{"formula": "lone Ni adatom on free-standing phosphorene-like (puckered) monolayer SnSe", "xc": "HSE", "remark": "the same atoms are lower as another defect; not checked against measurements", "binding energy of the free neutral atom to the sheet (positive if bound) [eV]": 2.33}
{"formula": "interstitial Zr inside the layer in free-standing monolayer ZrNCl (β)", "xc": "HSE", "remark": "the same atoms are lower as another defect; not checked against measurements", "binding energy of the free neutral atom to the sheet (positive if bound) [eV]": 1.88}
{"formula": "isolated arsenic adatom on an unsupported 2H-WSe2 monolayer", "xc": "r2SCAN+rVV10", "remark": "the same atoms are lower as another defect; not checked against measurements", "binding energy of the free neutral atom to the sheet (positive if bound) [eV]": 0.21}